H$_2$O$_2$ on O-precovered Mo(110) (half monolayer, threefold hollows, 2×1 periodicity), coverage 0.89 per nm², intact by rev-vdW-DF2 (remark: at best metastable, as a reacted form is lower in r2SCAN+rVV10) → shortest adsorbate–surface O–Mo distance 2.30 Å
atomic O on bare beta-Mo$_2$N(001), coverage 0.69 per nm² by RPBE (remark: the surface is metastable, as it has a lower form) → shortest adsorbate–surface O–Mo distance 2.00 Å